compound  symmetry  system  functional  Re–N nearest-neighbour bond length for charge +4 [Å]  Δr(Re) from the lattice site, q = +4 [Å]  Re–N nearest-neighbour bond length for charge +3 [Å]  Δr(Re) from the lattice site, q = +3 [Å]  Re–N nearest-neighbour bond length for charge +2 [Å]  Δr(Re) from the lattice site, q = +2 [Å]
ScAl7N8  Cm  Re on Al's site, an ordered alloy, on the 2a site with 4 N neighbours at a mean 1.91 Å  HSE06  1.80  0.04  1.85  0.11  1.88  0.26